Computed values

compound & space group & system & method & remark & result \\
\hline
Ag2GaAlS4 & I-4 & - & GGA-PBEsol & - & hole mass (harmonic mean over directions) 0.516 m_e \\
Fe4MnPtPd2 & Pmmm & 1 + 1 superlattice & GGA-PBEsol & doubtful & magnetic moment 1.73 μB/atom \\